First-principles data

PET-OMat-S (machine-learned potential) predicts that NiCoTi$_2$Si$_2$ in Pmn2$_1$, #31 has a lowest optical phonon at the zone centre (negative if imaginary) of 139.8 cm⁻¹. PET-OMat-S+D3(BJ) (machine-learned potential) predicts that SnGeS4 in P2/m has a lowest optical phonon at the zone centre (negative if imaginary) of 83.83 cm⁻¹. MACE-MPA-0 (machine-learned potential) gives Zr$_2$HfN$_3$ in P2$_1$/m, #11 a lowest optical phonon at the zone centre (negative if imaginary) of 92.64 cm⁻¹. DFT (PBE) predicts that Ba2AlAs in Amm2 has a lowest optical phonon at the zone centre (negative if imaginary) of 65.25 cm⁻¹. PET-MAD-S 1.6+D3(BJ) (machine-learned potential) predicts that BiSb3Se3Te3 in Cm has a lowest optical phonon at the zone centre (negative if imaginary) of 37.08 cm⁻¹. PET-OMat-S (machine-learned potential) predicts that WSiC$_2$ in R3m, #160 has a lowest optical phonon at the zone centre (negative if imaginary) of 149.8 cm⁻¹. DFT (PBEsol) predicts that MgCdZn2S4 in R3m has a lowest optical phonon at the zone centre (negative if imaginary) of 41.24 cm⁻¹. SevenNet-l3i5 (machine-learned potential) gives NbTaC$_2$ in C2/m, #12 a lowest optical phonon at the zone centre (negative if imaginary) of 80.63 cm⁻¹. MACE-MPA-0 (machine-learned potential) gives Ti$_2$HfC$_3$ in P$\bar{3}$m1, #164 a lowest optical phonon at the zone centre (negative if imaginary) of 153.8 cm⁻¹. MACE-MPA-0 (machine-learned potential) gives AlGaLi$_2$O$_4$ in C2/m, #12 a lowest optical phonon at the zone centre (negative if imaginary) of 219.9 cm⁻¹. SevenNet-0 (machine-learned potential) gives In$_3$PAsSb in Imm2, #44 a lowest optical phonon at the zone centre (negative if imaginary) of 43.25 cm⁻¹. MACE-MPA-0 (machine-learned potential) predicts that MoWSi$_4$ in I4$_1$/amd, #141 has a lowest optical phonon at the zone centre (negative if imaginary) of 126.7 cm⁻¹. MACE-MPA-0 (machine-learned potential) predicts that Cd$_2$Pb$_3$SeTe$_4$ in R$\bar{3}$m, #166 has a lowest optical phonon at the zone centre (negative if imaginary) of 22.86 cm⁻¹. rev-vdW-DF2 predicts that a sheet of graphite (C) in P63/mmc (1 layer) has a lowest optical phonon at the zone centre (negative if imaginary) of 866.4 cm⁻¹. DFT (PBE) predicts that MoSiO$_4$ in Cmmm, #65 has a lowest optical phonon at the zone centre (negative if imaginary) of 138.0 cm⁻¹. DFT (PBEsol) gives ScTaO$_4$ (scandium tantalate) in I$\bar{4}$m2, #119 a lowest optical phonon at the zone centre (negative if imaginary) of 108.9 cm⁻¹, a mean electronic relative permittivity of 4.803, a long-wavelength refractive index (mean over directions) of 2.192 and a birefringence (extraordinary less ordinary index) of -0.086. MACE-MPA-0+D3(BJ) (machine-learned potential) gives Al$_2$ScYN$_4$ in R$\bar{3}$m, #166 a lowest optical phonon at the zone centre (negative if imaginary) of 117.0 cm⁻¹. MACE-MPA-0 (machine-learned potential) gives VMnO$_4$ in Pmn2$_1$, #31 a lowest optical phonon at the zone centre (negative if imaginary) of -67.87 cm⁻¹. PET-OMAD-S (machine-learned potential) gives NbTaN$_2$ in Imm2, #44 a lowest optical phonon at the zone centre (negative if imaginary) of 215.6 cm⁻¹. DFT (PBEsol) predicts that TlNaGeF$_6$ in F$\bar{4}$3m, #216 has a lowest optical phonon at the zone centre (negative if imaginary) of 54.35 cm⁻¹. PET-OMat-S (machine-learned potential) gives Al$_3$CuNi in P3m1, #156 a lowest optical phonon at the zone centre (negative if imaginary) of 159.5 cm⁻¹. PBE+D3(BJ) gives InSbSe3 in R3m a lowest optical phonon at the zone centre (negative if imaginary) of 47.90 cm⁻¹. DFT (PBEsol) gives GaCuSeTe in Cc, #9 a lowest optical phonon at the zone centre (negative if imaginary) of 59.21 cm⁻¹. PET-MAD-S 1.6 (machine-learned potential) gives TiHfC$_2$ in P4/mmm, #123 a lowest optical phonon at the zone centre (negative if imaginary) of 204.7 cm⁻¹. PET-MAD-S 1.6 (machine-learned potential) predicts that NbTaCTe in Imm2, #44 has a lowest optical phonon at the zone centre (negative if imaginary) of 78.24 cm⁻¹. PET-OMAD-S+D3(BJ) (machine-learned potential) predicts that NbScSi$_2$ in Pmn2$_1$, #31 has a lowest optical phonon at the zone centre (negative if imaginary) of 149.4 cm⁻¹. PET-OMat-S+D3(BJ) (machine-learned potential) predicts that YBiSSe2 in R3m has a lowest optical phonon at the zone centre (negative if imaginary) of 51.97 cm⁻¹. PET-OMat-S (machine-learned potential) predicts that GeSi2C2Sn in Cm has a lowest optical phonon at the zone centre (negative if imaginary) of 111.3 cm⁻¹. PET-OMat-S (machine-learned potential) predicts that Mn2HgS3 in Imm2 has a lowest optical phonon at the zone centre (negative if imaginary) of 36.52 cm⁻¹. DFT (PBEsol) gives Zn$_3$Hg$_2$S$_5$ in R3m, #160 a lowest optical phonon at the zone centre (negative if imaginary) of 20.88 cm⁻¹. DFT (PBEsol) predicts that W$_2$VSi$_6$ in C2/m, #12 has a lowest optical phonon at the zone centre (negative if imaginary) of 166.7 cm⁻¹. DFT (PBE) predicts that NiPtSi in I$\bar{4}$m2, #119 has a lowest optical phonon at the zone centre (negative if imaginary) of 194.7 cm⁻¹.